Relaxed structures from a DFT study of NiCl2 adsorbed on Ni/Si-terminated NiSi(111) precovered with 2.6 H per nm²

They can include metastable forms and reference structures, such as a clean host or a free molecule. Learned potentials proposed many of the starting structures, and made any amorphous part.

A slab (Cl2H3Ni43Si48), relaxed in rev-vdW-DF2 with the first 51 atoms held:
96
Lattice="12.2077 0 0 -3.6401 9.4845 0 0 0 22.5" pbc="T T F"
Si 10.925 0.632 6
Si 5.643 3.794 6
Si 0.36 6.955 6
Ni 10.224 2.833 6.214
Ni 4.942 5.995 6.214
Ni -0.341 9.156 6.214
Si 5.426 0.475 6.349
Si 0.144 3.637 6.349
Si 7.069 6.798 6.349
Si 1.746 1.488 6.425
Si 8.671 4.65 6.425
Si 3.389 7.811 6.425
Ni 3.874 2.291 6.56
Ni -1.409 5.453 6.56
Ni 5.516 8.614 6.56
Si 8.455 1.331 6.774
Si 3.172 4.492 6.774
Si -2.11 7.654 6.774
Ni 6.365 2.25 7.511
Ni 1.083 5.412 7.511
Ni 8.008 8.573 7.511
Ni -0.119 1.743 7.78
Ni 6.806 4.905 7.78
Ni 1.523 8.066 7.78
Si 9.998 2.662 8.517
Si 4.716 5.824 8.517
Si -0.567 8.985 8.517
Ni 2.372 1.702 8.731
Ni 9.297 4.863 8.731
Ni 4.015 8.025 8.731
Si 6.102 0.357 8.942
Si 4.499 2.505 8.866
Si 0.82 3.518 8.942
Si -0.783 5.667 8.866
Si 7.745 6.68 8.942
Si 6.142 8.828 8.866
Ni 8.229 1.16 9.077
Ni 2.947 4.321 9.077
Ni -2.336 7.483 9.077
Si 0.603 0.2 9.291
Si 7.528 3.361 9.291
Si 2.246 6.522 9.291
Ni 10.721 1.119 10.028
Ni 5.438 4.28 10.028
Ni 0.156 7.441 10.028
Ni 4.236 0.612 10.297
Ni -1.046 3.773 10.297
Ni 5.879 6.934 10.297
Si 2.147 1.531 11.033
Si 9.072 4.692 11.033
Si 3.789 7.854 11.033
Ni 8.355 6.888 11.24
Ni 6.7 0.582 11.31
Ni 1.429 3.736 11.259
Si 8.865 1.356 11.43
Si 5.167 2.392 11.38
Si 3.573 4.528 11.432
Si -1.703 7.672 11.431
Si -0.114 5.546 11.473
Ni 2.03 6.326 11.548
Si 6.811 8.714 11.454
Ni 0.384 0.011 11.587
Ni 7.327 3.166 11.571
Si -0.307 2.223 11.764
Si 6.616 5.379 11.788
Si 1.315 8.53 11.771
Ni 9.788 3.149 12.602
Ni -0.797 9.466 12.589
Ni 4.49 6.25 12.693
Ni 3.325 2.611 12.789
Ni 4.919 8.927 12.81
Ni -1.987 5.766 12.856
Ni 5.774 2.416 13.561
Si 8.214 6.726 13.61
Si 6.504 0.184 13.682
Si 1.321 3.374 13.658
Ni 0.535 5.657 13.666
Ni 7.383 8.861 13.686
Ni -0.488 1.861 13.934
Si 7.879 2.974 13.941
Si 2.591 6.599 13.856
Si 0.953 0.084 13.959
Si 9.541 1.167 14.023
Ni 6.513 5.013 13.997
Si -1.08 7.54 14.035
Ni 1.066 8.214 13.95
Si 4.352 4.242 14.056
Si -1.02 4.113 14.234
Si 4.111 0.998 14.284
Si 5.765 7.327 14.29
Ni 8.892 4.845 14.814
H 3.832 4.419 15.457
H 3.686 1.088 15.725
H 5.372 7.392 15.737
Cl 7.159 4.969 16.242
Cl -1.591 4.233 16.328

A slab (Cl2H3Ni43Si48), relaxed in rev-vdW-DF2 with the first 51 atoms held:
96
Lattice="12.2077 0 0 -3.6401 9.4845 0 0 0 22.5" pbc="T T F"
Si 10.925 0.632 6
Si 5.643 3.794 6
Si 0.36 6.955 6
Ni 10.224 2.833 6.214
Ni 4.942 5.995 6.214
Ni -0.341 9.156 6.214
Si 5.426 0.475 6.349
Si 0.144 3.637 6.349
Si 7.069 6.798 6.349
Si 1.746 1.488 6.425
Si 8.671 4.65 6.425
Si 3.389 7.811 6.425
Ni 3.874 2.291 6.56
Ni -1.409 5.453 6.56
Ni 5.516 8.614 6.56
Si 8.455 1.331 6.774
Si 3.172 4.492 6.774
Si -2.11 7.654 6.774
Ni 6.365 2.25 7.511
Ni 1.083 5.412 7.511
Ni 8.008 8.573 7.511
Ni -0.119 1.743 7.78
Ni 6.806 4.905 7.78
Ni 1.523 8.066 7.78
Si 9.998 2.662 8.517
Si 4.716 5.824 8.517
Si -0.567 8.985 8.517
Ni 2.372 1.702 8.731
Ni 9.297 4.863 8.731
Ni 4.015 8.025 8.731
Si 6.102 0.357 8.942
Si 4.499 2.505 8.866
Si 0.82 3.518 8.942
Si -0.783 5.667 8.866
Si 7.745 6.68 8.942
Si 6.142 8.828 8.866
Ni 8.229 1.16 9.077
Ni 2.947 4.321 9.077
Ni -2.336 7.483 9.077
Si 0.603 0.2 9.291
Si 7.528 3.361 9.291
Si 2.246 6.522 9.291
Ni 10.721 1.119 10.028
Ni 5.438 4.28 10.028
Ni 0.156 7.441 10.028
Ni 4.236 0.612 10.297
Ni -1.046 3.773 10.297
Ni 5.879 6.934 10.297
Si 2.147 1.531 11.033
Si 9.072 4.692 11.033
Si 3.789 7.854 11.033
Ni 8.346 6.887 11.233
Ni 6.721 0.583 11.257
Ni 1.423 3.735 11.29
Si 8.875 1.378 11.425
Si 5.174 2.387 11.425
Si 3.577 4.524 11.416
Si -0.122 5.549 11.439
Si -1.721 7.666 11.438
Si 6.813 8.714 11.456
Ni 0.383 -0.001 11.553
Ni 7.318 3.169 11.573
Ni 2.04 6.34 11.583
Si 1.35 8.549 11.739
Si -0.33 2.214 11.773
Si 6.607 5.38 11.81
Ni 9.751 3.17 12.629
Ni 4.52 6.305 12.598
Ni -0.809 9.405 12.661
Ni 3.307 2.577 12.814
Ni 4.931 8.951 12.796
Ni -1.991 5.79 12.854
Si 6.532 0.236 13.647
Ni 5.719 2.459 13.644
Ni 0.538 5.612 13.62
Si 8.192 6.727 13.593
Si 1.285 3.355 13.668
Ni 7.415 8.891 13.688
Si 0.942 0.295 13.86
Ni 1.225 8.11 13.885
Si 9.499 1.178 14.031
Ni -0.57 1.932 13.957
Si 7.834 3.024 13.952
Si 4.255 4.332 13.956
Ni 6.419 5.059 14.039
Si 2.645 6.331 13.965
Si -0.936 7.437 14.101
Si 4.155 0.889 14.284
Si -1.061 4.17 14.26
Si 5.753 7.379 14.277
Ni 8.866 4.88 14.807
H -1.539 7.662 15.463
H 3.772 0.919 15.738
H 5.328 7.458 15.714
Cl 7.176 5.115 16.251
Cl -1.602 4.282 16.357

A slab (Cl2H3Ni43Si48), relaxed in rev-vdW-DF2 with the first 51 atoms held:
96
Lattice="12.2077 0 0 -3.6401 9.4845 0 0 0 22.5" pbc="T T F"
Si 10.925 0.632 6
Si 5.643 3.794 6
Si 0.36 6.955 6
Ni 10.224 2.833 6.214
Ni 4.942 5.995 6.214
Ni -0.341 9.156 6.214
Si 5.426 0.475 6.349
Si 0.144 3.637 6.349
Si 7.069 6.798 6.349
Si 1.746 1.488 6.425
Si 8.671 4.65 6.425
Si 3.389 7.811 6.425
Ni 3.874 2.291 6.56
Ni -1.409 5.453 6.56
Ni 5.516 8.614 6.56
Si 8.455 1.331 6.774
Si 3.172 4.492 6.774
Si -2.11 7.654 6.774
Ni 6.365 2.25 7.511
Ni 1.083 5.412 7.511
Ni 8.008 8.573 7.511
Ni -0.119 1.743 7.78
Ni 6.806 4.905 7.78
Ni 1.523 8.066 7.78
Si 9.998 2.662 8.517
Si 4.716 5.824 8.517
Si -0.567 8.985 8.517
Ni 2.372 1.702 8.731
Ni 9.297 4.863 8.731
Ni 4.015 8.025 8.731
Si 6.102 0.357 8.942
Si 4.499 2.505 8.866
Si 0.82 3.518 8.942
Si -0.783 5.667 8.866
Si 7.745 6.68 8.942
Si 6.142 8.828 8.866
Ni 8.229 1.16 9.077
Ni 2.947 4.321 9.077
Ni -2.336 7.483 9.077
Si 0.603 0.2 9.291
Si 7.528 3.361 9.291
Si 2.246 6.522 9.291
Ni 10.721 1.119 10.028
Ni 5.438 4.28 10.028
Ni 0.156 7.441 10.028
Ni 4.236 0.612 10.297
Ni -1.046 3.773 10.297
Ni 5.879 6.934 10.297
Si 2.147 1.531 11.033
Si 9.072 4.692 11.033
Si 3.789 7.854 11.033
Ni 1.44 3.735 11.242
Ni 6.7 0.579 11.272
Ni 8.342 6.892 11.269
Si 8.857 1.351 11.434
Si 5.162 2.392 11.435
Si -1.709 7.662 11.428
Si 6.813 8.717 11.421
Ni 7.321 3.152 11.537
Si 3.587 4.515 11.454
Si -0.109 5.544 11.47
Ni 0.4 0.011 11.58
Ni 2.035 6.321 11.583
Si -0.283 2.228 11.741
Si 6.597 5.37 11.785
Si 1.327 8.536 11.751
Ni 9.777 3.099 12.649
Ni 4.461 6.318 12.602
Ni -0.785 9.457 12.575
Ni 3.299 2.601 12.842
Ni -2.001 5.743 12.84
Ni 4.949 8.96 12.802
Ni 5.871 2.408 13.604
Ni 7.436 8.785 13.622
Si 6.542 0.144 13.666
Si 1.279 3.43 13.654
Ni 0.46 5.647 13.688
Si 8.16 6.529 13.651
Si 7.879 3.466 13.827
Ni -0.419 1.806 13.887
Si 2.528 6.5 13.925
Ni 1.073 8.178 13.907
Si 0.98 0.015 13.964
Ni 6.344 5.054 13.97
Si -1.079 7.504 13.991
Si 9.615 1.12 14.068
Si 5.8 7.367 14.246
Si 4.181 0.941 14.269
Si 4.314 3.942 14.293
Si -1.103 4.066 14.288
Ni 4.264 5.941 15.184
H 9.004 1.346 15.425
H 3.775 0.987 15.716
H -1.491 4.068 15.742
Cl 5.28 7.618 16.407
Cl 3.766 4.051 16.478

A slab (Cl2H3Ni43Si48), relaxed in rev-vdW-DF2 with the first 51 atoms held:
96
Lattice="12.2077 0 0 -3.6401 9.4845 0 0 0 22.5" pbc="T T F"
Si 10.925 0.632 6
Si 5.643 3.794 6
Si 0.36 6.955 6
Ni 10.224 2.833 6.214
Ni 4.942 5.995 6.214
Ni -0.341 9.156 6.214
Si 5.426 0.475 6.349
Si 0.144 3.637 6.349
Si 7.069 6.798 6.349
Si 1.746 1.488 6.425
Si 8.671 4.65 6.425
Si 3.389 7.811 6.425
Ni 3.874 2.291 6.56
Ni -1.409 5.453 6.56
Ni 5.516 8.614 6.56
Si 8.455 1.331 6.774
Si 3.172 4.492 6.774
Si -2.11 7.654 6.774
Ni 6.365 2.25 7.511
Ni 1.083 5.412 7.511
Ni 8.008 8.573 7.511
Ni -0.119 1.743 7.78
Ni 6.806 4.905 7.78
Ni 1.523 8.066 7.78
Si 9.998 2.662 8.517
Si 4.716 5.824 8.517
Si -0.567 8.985 8.517
Ni 2.372 1.702 8.731
Ni 9.297 4.863 8.731
Ni 4.015 8.025 8.731
Si 6.102 0.357 8.942
Si 4.499 2.505 8.866
Si 0.82 3.518 8.942
Si -0.783 5.667 8.866
Si 7.745 6.68 8.942
Si 6.142 8.828 8.866
Ni 8.229 1.16 9.077
Ni 2.947 4.321 9.077
Ni -2.336 7.483 9.077
Si 0.603 0.2 9.291
Si 7.528 3.361 9.291
Si 2.246 6.522 9.291
Ni 10.721 1.119 10.028
Ni 5.438 4.28 10.028
Ni 0.156 7.441 10.028
Ni 4.236 0.612 10.297
Ni -1.046 3.773 10.297
Ni 5.879 6.934 10.297
Si 2.147 1.531 11.033
Si 9.072 4.692 11.033
Si 3.789 7.854 11.033
Ni 6.712 0.578 11.25
Ni 1.432 3.736 11.278
Ni 8.348 6.883 11.252
Si 8.864 1.364 11.421
Si 5.169 2.387 11.422
Si 3.577 4.53 11.413
Si -0.119 5.551 11.439
Si -1.712 7.674 11.437
Si 6.801 8.715 11.454
Ni 0.377 0.012 11.584
Ni 7.313 3.165 11.577
Ni 2.032 6.364 11.625
Si -0.316 2.22 11.763
Si 6.596 5.376 11.816
Si 1.329 8.552 11.765
Ni 9.772 3.149 12.595
Ni 4.502 6.302 12.602
Ni -0.773 9.457 12.573
Ni 3.311 2.596 12.809
Ni 4.904 8.952 12.8
Ni -1.993 5.771 12.85
Si 6.533 0.31 13.622
Ni 5.725 2.488 13.646
Ni 0.474 5.596 13.633
Si 8.184 6.709 13.609
Si 1.281 3.341 13.661
Ni 7.383 8.856 13.68
Si 0.969 0.044 13.945
Ni -0.499 1.833 13.934
Si 7.863 3.027 13.938
Ni 1.207 8.096 13.947
Si 9.521 1.178 14.032
Si 4.268 4.326 13.988
Ni 6.427 5.057 14.048
Si 2.604 6.166 13.972
Si -1.014 7.525 14.032
Si -1.066 4.084 14.244
Si 4.143 0.917 14.27
Si 5.728 7.368 14.277
Ni 8.881 4.873 14.826
H 2.505 7.553 14.869
H 3.749 0.946 15.72
H 5.301 7.448 15.714
Cl -1.596 4.188 16.344
Cl 7.191 5.112 16.271

A slab (H3Ni42Si48), relaxed in rev-vdW-DF2 with the first 51 atoms held:
93
Lattice="12.2077 0 0 -3.6401 9.4845 0 0 0 22.5" pbc="T T F"
Si 10.925 0.632 6
Si 5.643 3.794 6
Si 0.36 6.955 6
Ni 10.224 2.833 6.214
Ni 4.942 5.995 6.214
Ni -0.341 9.156 6.214
Si 5.426 0.475 6.349
Si 0.144 3.637 6.349
Si 7.069 6.798 6.349
Si 1.746 1.488 6.425
Si 8.671 4.65 6.425
Si 3.389 7.811 6.425
Ni 3.874 2.291 6.56
Ni -1.409 5.453 6.56
Ni 5.516 8.614 6.56
Si 8.455 1.331 6.774
Si 3.172 4.492 6.774
Si -2.11 7.654 6.774
Ni 6.365 2.25 7.511
Ni 1.083 5.412 7.511
Ni 8.008 8.573 7.511
Ni -0.119 1.743 7.78
Ni 6.806 4.905 7.78
Ni 1.523 8.066 7.78
Si 9.998 2.662 8.517
Si 4.716 5.824 8.517
Si -0.567 8.985 8.517
Ni 2.372 1.702 8.731
Ni 9.297 4.863 8.731
Ni 4.015 8.025 8.731
Si 6.102 0.357 8.942
Si 4.499 2.505 8.866
Si 0.82 3.518 8.942
Si -0.783 5.667 8.866
Si 7.745 6.68 8.942
Si 6.142 8.828 8.866
Ni 8.229 1.16 9.077
Ni 2.947 4.321 9.077
Ni -2.336 7.483 9.077
Si 0.603 0.2 9.291
Si 7.528 3.361 9.291
Si 2.246 6.522 9.291
Ni 10.721 1.119 10.028
Ni 5.438 4.28 10.028
Ni 0.156 7.441 10.028
Ni 4.236 0.612 10.297
Ni -1.046 3.773 10.297
Ni 5.879 6.934 10.297
Si 2.147 1.531 11.033
Si 9.072 4.692 11.033
Si 3.789 7.854 11.033
Ni 1.439 3.722 11.22
Ni 8.358 6.899 11.245
Ni 6.694 0.566 11.288
Si 8.852 1.335 11.418
Si 5.16 2.388 11.417
Si 3.573 4.518 11.429
Si -1.697 7.676 11.43
Si -0.111 5.53 11.499
Ni 2.028 6.319 11.546
Si 6.81 8.707 11.477
Ni 0.386 0.009 11.583
Ni 7.313 3.169 11.572
Si 6.634 5.388 11.74
Si -0.308 2.227 11.791
Si 1.305 8.527 11.779
Ni 9.788 3.131 12.527
Ni -0.821 9.475 12.611
Ni 4.467 6.255 12.671
Ni 3.299 2.635 12.806
Ni 4.908 8.93 12.845
Ni -1.999 5.77 12.864
Ni 5.771 2.467 13.606
Si 1.304 3.43 13.635
Si 8.175 6.629 13.648
Si 6.491 0.228 13.676
Ni 0.496 5.694 13.715
Ni 7.36 8.847 13.696
Si 2.567 6.629 13.848
Si 7.887 3.13 13.932
Ni 6.512 4.968 13.891
Si 0.914 0.094 13.958
Si 9.509 1.214 14.01
Ni -0.513 1.878 13.979
Si -1.106 7.542 14.023
Ni 1.043 8.247 13.962
Si 4.328 4.275 14.084
Si -1.048 4.081 14.21
Si 4.108 1.033 14.291
Si 5.8 7.245 14.284
H 3.754 4.497 15.46
H 3.697 1.114 15.738
H 5.431 7.243 15.743
